We ran hybrid DFT (HSE06) on Al₂InAs₃ (Cmc2₁) (uniaxial strain ε = +0.75% along [001]) and found that its computed minimum direct energy gap is 1.928 eV, its ΔE vs. the undeformed cell is 0.560 meV/atom and its uniaxial tensile stress (negative in compression) is 0.974 GPa. When BeSe (P3̄m1) is calculated with r²SCAN+rVV10, the computed minimum direct energy gap is 4.716 eV. When BeSe (zincblende, F-43m) is measured, the smallest direct gap is 5.5 eV (direct gap at zone centre). We ran evGW0@PBEsol on C₉H₇N₅ (P1̄) (at 4.5 gigapascals) and found that its computed minimum direct energy gap is 5.788 eV. When CaInCl₃ (R3m) is calculated with AM05, the computed minimum direct energy gap is 3.909 eV. When PICl₆ (P4̄2₁m) is calculated with DD-RSH-CAM, the computed minimum direct energy gap is 5.104 eV and the median energy of optical transitions is 11.41 eV. When AgAuCl₄ (C2/m) (uniaxial strain ε = +1.5% along [001]) is calculated with HSE06+D3, the computed minimum direct energy gap is 2.239 eV, the ΔE vs. the undeformed cell is 0.190 meV/atom and the uniaxial tensile stress (negative in compression) is 0.206 GPa. We ran hybrid DFT (HSE06) on Cs₂TaOCl₅ (I4mm) and found that its computed minimum direct energy gap is 4.203 eV and its directionally averaged hole effective mass (harmonic mean) is 2.196 mₑ. When Ca₂PbO₄ (I4/mmm) (with the lattice vectors of Ca₂ZrO₄) is calculated with GW (G0W0@r²SCAN), the computed minimum direct energy gap is 3.470 eV. When C₁₇H₁₃F₃O₅S (P1̄) (at 2 gigapascals) is calculated with HSE06+D3(BJ) (remark: doubtful: the cell isn't fully relaxed), the computed minimum direct energy gap is 2.458 eV. When NaTlAu₂I₄ (I222) is calculated with DFT (r2SCAN), the computed minimum direct energy gap is 2.705 eV. When BClBrI (P2₁/m) (-0.5% equibiaxial strain in (010)) is calculated with GW (G0W0@HSE06), the computed minimum direct energy gap is 6.745 eV. We ran evGW0@PBEsol on monoclinic Y₂O₃ (+4.5% equibiaxial strain in (010)) and found that its computed minimum direct energy gap is 5.648 eV. In the lab, unstrained Y2O3 (Ia-3) shows a band gap of 5.7 eV. We ran hybrid DFT (HSE06) on CdGa₂Te₄ (P4̄2m) and found that its computed minimum direct energy gap is 1.380 eV and its median energy of optical transitions is 4.673 eV. We ran hybrid DFT (HSE06) on CdTeMoO₆ (P2₁2₁2) (with the lattice vectors of CoTeMoO₆) and found that its computed minimum direct energy gap is 4.105 eV. As measured, unstrained CdTeMoO6 (tetragonal, P-421m) has a band gap of 3.59 eV. We ran mBJ on ordered In₀.₂₅Al₀.₇₅As₀.₇₅P₀.₂₅ (Amm2) and found that its computed minimum direct energy gap is 1.812 eV. When MgSiO₃ post-perovskite (-2% equibiaxial strain in (001)) is calculated with hybrid DFT (HSE06), the computed minimum direct energy gap is 7.513 eV, the median energy of optical transitions is 16.16 eV, the ΔE vs. the undeformed cell is 11.97 meV/atom and the direction-averaged in-plane stress σip (positive for tension) is -11.91 GPa. When unstrained MgSiO3 (enstatite, Pbca) is measured, the band gap is 8.8 eV (300 K, normal-incidence specular reflectance). When Mg₂SnGe₂O₈ (C2/m) is calculated with mBJ, the computed minimum direct energy gap is 5.226 eV. When CSe₂ (P4₂/mnm) is calculated with HLE16, the computed minimum direct energy gap is 2.680 eV. When Mg₃Be₄S₃Te₄ (R3m) is calculated with hybrid DFT (HSE06), the computed minimum direct energy gap is 1.926 eV. We ran PBE0@PBE on MgZn2InGaO6 (Pm) (+0.5% biaxial strain in the (001) plane) and found that its computed minimum direct energy gap is 3.438 eV. When KNaSe (P4/nmm) is calculated with hybrid DFT (HSE06), the computed minimum direct energy gap is 3.020 eV. We ran M05-2X on Mg₅HgSSe₅ (R3) and found that its computed minimum direct energy gap is 5.130 eV. We ran vdW-DF-cx on FeC₄O₄ (Ibam) and found that its computed minimum direct energy gap is 2.150 eV. When Rb₂GeBr₄ (I4/mmm) is calculated with hybrid DFT (HSE06), the computed minimum direct energy gap is 1.738 eV and the directionally averaged hole effective mass (harmonic mean) is 0.173 mₑ. When Ca₃Hf₂Se₇ (I4/mmm) is calculated with DFT (r2SCAN), the computed minimum direct energy gap is 0.850 eV. When Sr₃As₂O₈ (R3̄m) is calculated with DFT (r2SCAN), the computed minimum direct energy gap is 4.961 eV. When RbGaHf2O6 (P4/mmm) (+3% biaxial strain in the (110) plane) is calculated with DFT-LDA, the computed minimum direct energy gap is 1.668 eV. When C₇H₃F₂As (P2₁/m) (at 2 gigapascals) is calculated with DFT-LDA, the computed minimum direct energy gap is 2.357 eV. When a sheet of BiSb₃SeTe₅ (in-plane uniaxial ε = +4%, ⊥ shortest lattice translation, other dimensions kept constant) is calculated with HSE06@PBE, the computed minimum direct energy gap is 1.250 eV. When Al₆Se₅S (P3m1) (-1.5% equibiaxial strain in (0001)) is calculated with HSE06+D3, the computed minimum direct energy gap is 3.244 eV, the directionally averaged hole effective mass (harmonic mean) is 0.629 mₑ, the ΔE vs. the undeformed cell is 4.517 meV/atom and the direction-averaged in-plane stress σip (positive for tension) is -1.928 GPa. When C₂₆H₈Br₂F₁₄N₂O₄ (P1̄) (at 1 gigapascals) is calculated with PBE0, the computed minimum direct energy gap is 3.228 eV. When InAsO₄ (P2₁/c) is calculated with hybrid DFT (HSE06), the computed minimum direct energy gap is 2.428 eV.